Task: estimate the hybrid DFT (HSE06) result for pyrite-type CdS2 (space group Pa-3).
Answer: calculated E_g 2.2 eV